DFT results

crystal, space group, system, method, remark, result
Co5Sn7, "I4mm, no. 107", "Ru_{Co} defect (9-fold site), 1 out of 15", HSE06 hybrid DFT, -, DOS within ~0.4 eV of E_F 0.355 states/eV per atom
GaAl2C, "P63/mmc, no. 194", "Si_{Ga} defect, 25% Si-doped", optB88-vdW, -, DOS within ~0.4 eV of E_F 0.204 states/eV per atom
fluorite-type PtSn2, -, "Al_{Sn} defect, 1 out of 16", DFT-LDA, -, DOS within ~0.4 eV of E_F 0.336 states/eV per atom
HfTa4VC4, P2/m, "N substituting for C (next to 2 Hf, 3 Ta and 1 V), 1 in 16", HISS, -, DOS within ~0.4 eV of E_F 0.259 states/eV per atom
Fe3Ga, "Pm-3n, no. 223", "Co_{Fe} defect, 1 out of 24", r2SCAN+rVV10, -, DOS within ~0.4 eV of E_F 0.545 states/eV per atom; spin polarization around the Fermi energy -30.03 %; net spin magnetisation per cell 59.82 μ_B; largest local magnetic moment (spin contribution) 2.762 μ_B
Ba2TiNbO6, "Fm-3m, no. 225", -, DFT-LDA, doubtful, DOS within ~0.4 eV of E_F 0.201 states/eV per atom
SnGe14C, P3m1, -, r2SCAN meta-GGA, -, DOS within ~0.4 eV of E_F 0.072 states/eV per atom
delafossite PdCoO2, -, "Ti_{Co} defect, 1 out of 7", MGGAC, doubtful, DOS within ~0.4 eV of E_F 0.308 states/eV per atom
Hf4CuZn, "P4/mcc, no. 124", -, BEEF-vdW, -, DOS within ~0.4 eV of E_F 1.125 states/eV per atom
Y7Sc7Te2Se12, "P1, no. 1", near configuration, HSE06 hybrid DFT, -, DOS within ~0.4 eV of E_F 0.469 states/eV per atom
YPt4GaAl2, "R-3m, no. 166", "Zn_{Ga} defect, 1 out of 4", r2SCAN meta-GGA, -, DOS within ~0.4 eV of E_F 0.250 states/eV per atom
1T-PtTe2, -, "Pb_{Pt} defect, 1 out of 9", AM05, -, DOS within ~0.4 eV of E_F 0.423 states/eV per atom
Sc3FeC3, Cmcm, -, HSE06 hybrid DFT, -, DOS within ~0.4 eV of E_F 0.220 states/eV per atom; spin polarization around the Fermi energy 56.64 %; largest local magnetic moment (spin contribution) 2.594 μ_B
Au4InSn5, "C2/m, no. 12", -, DFT (PBEsol), -, DOS within ~0.4 eV of E_F 0.394 states/eV per atom
TiMnRh2, "P4/mmm, no. 123", "Ni_{Mn} defect, 1 out of 8", DFT (PBEsol), -, DOS within ~0.4 eV of E_F 0.651 states/eV per atom; spin polarization around the Fermi energy 9.09 %; net spin magnetisation per cell 33.94 μ_B; largest local magnetic moment (spin contribution) 3.821 μ_B
SrPt3P, Pm, "neutral Sr-on-Pt antisite (12-fold site), 30-atom cell", r2SCAN meta-GGA, -, DOS within ~0.4 eV of E_F 0.412 states/eV per atom
Zr2TaC2N, "P3m1, no. 156", "Si_{C} defect (next to 3 Ta and 3 Zr), 1 out of 8", HSE06 hybrid DFT, -, DOS within ~0.4 eV of E_F 0.180 states/eV per atom
ZrS, P4/nmm, -, r2SCAN+D3(BJ)-ATM, -, DOS within ~0.4 eV of E_F 0.569 states/eV per atom
GeSi7C2, R3m, "neutral C interstitial, 30-atom cell", r2SCAN meta-GGA, -, DOS within ~0.4 eV of E_F 0.104 states/eV per atom
MnRu15Si8, "Cm, no. 8", -, DFT-LDA, -, DOS within ~0.4 eV of E_F 0.796 states/eV per atom; spin polarization around the Fermi energy -0.59 %; largest local magnetic moment (spin contribution) 2.249 μ_B
MgCdSSe, P4/mmm, "Zn substituting for Mg, 1 in 8", r2SCAN meta-GGA, -, DOS within ~0.4 eV of E_F 0.077 states/eV per atom
Ta4Mo3, "R-3m, no. 166", "Hf_{Ta} defect (site 1 of 2), 1 out of 16", DFT (PBEsol), -, DOS within ~0.4 eV of E_F 0.819 states/eV per atom
Ta8Cr, "I4/mmm, no. 139", "v_{Ta}× defect (8-fold site), 27 atoms per supercell", r2SCAN meta-GGA, -, DOS within ~0.4 eV of E_F 1.180 states/eV per atom
Sr2PtZn3Ge4, "P-4m2, no. 115", "v_{Zn}× defect (5-fold site), 30 atoms per supercell", r2SCAN+SOC, -, DOS within ~0.4 eV of E_F 0.364 states/eV per atom